First-principles data

The point defect Pt_Si in 4H-silicon carbide in P6_3mc (Si(h) site, total magnetization 3 μ_B (q = -1) and 2 μ_B (q = -2)) was studied in r²SCAN (remark: this method missed its lab check), where its (-2/-1) double acceptor level above the valence band equals 2.32 eV and its (-2/-1) double acceptor level below the conduction band equals 0.29 eV.